DFT results

We ran r2SCAN on orthorhombic InGaO$_{2}$ (Pbca) and found that its V/N is 15 A^3/atom.

We ran r2SCAN on the (120) facet of orthorhombic Hf$_{2}$O (Pnnm) and found that its electron work function is 3.8 eV.

When the (101) facet of orthorhombic TaWB (Cmcm) is calculated with r2SCAN, the electron work function is 4.8 eV.

We ran r2SCAN on the (100) facet of tetragonal Li$_{2}$PbGeS$_{4}$ (I$\bar{4}$2m) and found that its γ$_{surf}$ is 0.5 J/m².